Simulation summary

According to r2SCAN-D4//PBE0-D3(BJ), the gas-phase reaction [Zn(iBu)2]2 → 2 Zn(iBu)2 (remark: not checked against measurements; the dimer is a loose pair) has a dissociation enthalpy at 298 K of 23.2 kJ/mol.

According to ωB97M(2)//PBE0-D3(BJ), the gas-phase reaction Zr2Br8 → 2 ZrBr4 (remark: not checked against measurements) has a dissociation enthalpy at 298 K of 37.9 kJ/mol.

According to r2SCAN-D4//PBE0-D3(BJ), the gas-phase reaction [SrI2]2 → 2 SrI2 (remark: not checked against measurements) has a dissociation enthalpy at 298 K of 206.6 kJ/mol.

According to r2SCAN-D4//PBE0-D3(BJ), the gas-phase reaction [InMe2I]2 → 2 InMe2I has a dissociation enthalpy at 298 K of 113.6 kJ/mol.

According to PBE0-D3(BJ), the gas-phase reaction [SnBr2]2 → 2 SnBr2 has a dissociation enthalpy at 298 K of 109.5 kJ/mol and a reaction entropy at 298 K and 1 bar of 174 J/(mol K).

According to PBE0-D3(BJ), the gas-phase reaction [Al(tBu)3]2 → 2 Al(tBu)3 (remark: the dimer is a loose pair) has a dissociation enthalpy at 298 K of 44.8 kJ/mol and a reaction entropy at 298 K and 1 bar of 197 J/(mol K).

According to ωB97M(2)//PBE0-D3(BJ), the gas-phase reaction [HfI4]2 → 2 HfI4 (remark: not checked against measurements) has a dissociation enthalpy at 298 K of 40.6 kJ/mol.

According to r2SCAN-D4//PBE0-D3(BJ), the gas-phase reaction [Zn(OiPr)2]2 → 2 Zn(OiPr)2 (remark: not checked against measurements) has a dissociation enthalpy at 298 K of 169.3 kJ/mol.

At the PBE0-D3(BJ) level, the gas-phase reaction [BFCl2]2 → 2 BFCl2 (remark: not checked against measurements; the dimer is a loose pair) shows a dissociation enthalpy at 298 K of 6.2 kJ/mol and a reaction entropy at 298 K and 1 bar of 138 J/(mol K).

At the r2SCAN-D4//PBE0-D3(BJ) level, the gas-phase reaction [GaFCl2]2 → 2 GaFCl2 shows a dissociation enthalpy at 298 K of 161.8 kJ/mol.

According to PBE0-D3(BJ), the gas-phase reaction [Be(OEt)2]2 → 2 Be(OEt)2 (remark: not checked against measurements) has a dissociation enthalpy at 298 K of 239.6 kJ/mol and a reaction entropy at 298 K and 1 bar of 224 J/(mol K).

According to PBE0-D3(BJ), the gas-phase reaction [BMe2(NH2)]2 → 2 BMe2(NH2) (remark: not checked against measurements) has a dissociation enthalpy at 298 K of 53.8 kJ/mol and a reaction entropy at 298 K and 1 bar of 218 J/(mol K).

At the r2SCAN-D4//PBE0-D3(BJ) level, the gas-phase reaction [MoI5]2 → 2 MoI5 (remark: not checked against measurements; a ground state's spin is unsure) shows a dissociation enthalpy at 298 K of 38.6 kJ/mol.

According to ωB97M-V//PBE0-D3(BJ), the gas-phase reaction [ZnCl(NMe2)]2 → 2 ZnCl(NMe2) (remark: not checked against measurements) has a dissociation enthalpy at 298 K of 171.1 kJ/mol, a Gibbs energy of reaction at 298 K and 1 bar of 112 kJ/mol, a Gibbs energy of reaction at 500 K and 1 bar of 71 kJ/mol and a Gibbs energy of reaction at 700 K and 1 bar of 32 kJ/mol.

According to r2SCAN-D4//PBE0-D3(BJ), the gas-phase reaction [Be(OMe)2]2 → 2 Be(OMe)2 (remark: not checked against measurements) has a dissociation enthalpy at 298 K of 238.5 kJ/mol.

According to ωB97M-V//PBE0-D3(BJ), the gas-phase reaction [GaH]2 → 2 GaH (remark: not checked against measurements) has a dissociation enthalpy at 298 K of 108.0 kJ/mol, a Gibbs energy of reaction at 298 K and 1 bar of 72 kJ/mol, a Gibbs energy of reaction at 500 K and 1 bar of 47 kJ/mol and a Gibbs energy of reaction at 700 K and 1 bar of 23 kJ/mol.

At the ωB97M(2)//PBE0-D3(BJ) level, the gas-phase reaction [VI4]2 → 2 VI4 (remark: not checked against measurements; a ground state's spin is unsure; the dimer is a loose pair) shows a dissociation enthalpy at 298 K of 24.7 kJ/mol.

At the r2SCAN-D4//PBE0-D3(BJ) level, the gas-phase reaction [SnMe2]2 → 2 SnMe2 shows a dissociation enthalpy at 298 K of 123.9 kJ/mol.

According to ωB97M-V//PBE0-D3(BJ), the gas-phase reaction [ZnCl(NH2)]2 → 2 ZnCl(NH2) (remark: not checked against measurements) has a dissociation enthalpy at 298 K of 162.1 kJ/mol, a Gibbs energy of reaction at 298 K and 1 bar of 107 kJ/mol, a Gibbs energy of reaction at 500 K and 1 bar of 67 kJ/mol and a Gibbs energy of reaction at 700 K and 1 bar of 28 kJ/mol.

According to PBE0-D3(BJ), the gas-phase reaction [InCl2(NH2)]2 → 2 InCl2(NH2) (remark: not checked against measurements) has a dissociation enthalpy at 298 K of 237.0 kJ/mol and a reaction entropy at 298 K and 1 bar of 219 J/(mol K).

At the ωB97M(2)//PBE0-D3(BJ) level, the gas-phase reaction [InCl2(SH)]2 → 2 InCl2(SH) (remark: not checked against measurements) shows a dissociation enthalpy at 298 K of 143.9 kJ/mol.

According to CCSD(T)//PBE0-D3(BJ), the gas-phase reaction [ZnHCl]2 → 2 ZnHCl (remark: not checked against measurements) has a dissociation enthalpy at 298 K of 81.2 kJ/mol.

According to r2SCAN-D4//PBE0-D3(BJ), the gas-phase reaction [Ge(OiPr)2]2 → 2 Ge(OiPr)2 (remark: not checked against measurements) has a dissociation enthalpy at 298 K of 100.6 kJ/mol.

According to ωB97M(2)//PBE0-D3(BJ), the gas-phase reaction [LaF3]2 → 2 LaF3 (remark: not checked against measurements) has a dissociation enthalpy at 298 K of 222.3 kJ/mol.

At the RPBE//PBE0-D3(BJ) level, the gas-phase reaction Mo2O2Cl6 → 2 MoOCl3 (remark: not checked against measurements; a ground state's spin is unsure) shows a dissociation enthalpy at 298 K of 36.9 kJ/mol.

According to r2SCAN-D4//PBE0-D3(BJ), the gas-phase reaction [Zn(tBu)2]2 → 2 Zn(tBu)2 (remark: not checked against measurements; the dimer is a loose pair) has a dissociation enthalpy at 298 K of 34.9 kJ/mol.

According to ωB97M-V//PBE0-D3(BJ), the gas-phase reaction Al3H3(CH3)6 → 3 AlH(CH3)2 (remark: not checked against measurements) has a dissociation enthalpy at 298 K of 235.9 kJ/mol.

According to CCSD(T)//PBE0-D3(BJ), the gas-phase reaction [Sc(SiH3)3]2 → 2 Sc(SiH3)3 (remark: not checked against measurements) has a dissociation enthalpy at 298 K of 371.4 kJ/mol.

According to PBE0-D3(BJ), the gas-phase reaction Al2(CH3)6 → 2 Al(CH3)3 (remark: not checked against measurements) has a dissociation enthalpy at 298 K of 97.1 kJ/mol and a reaction entropy at 298 K and 1 bar of 214 J/(mol K).

According to ωB97M(2)//PBE0-D3(BJ), the gas-phase reaction [La(iPr)3]2 → 2 La(iPr)3 (remark: not checked against measurements) has a dissociation enthalpy at 298 K of 170.6 kJ/mol.

At the r2SCAN-D4//PBE0-D3(BJ) level, the gas-phase reaction [TiEt4]2 → 2 TiEt4 (remark: not checked against measurements; the dimer is a loose pair) shows a dissociation enthalpy at 298 K of 18.5 kJ/mol.

According to ωB97M(2)//PBE0-D3(BJ), the gas-phase reaction Cu3Cl3 → 3 CuCl (remark: not checked against measurements) has a dissociation enthalpy at 298 K of 585.4 kJ/mol.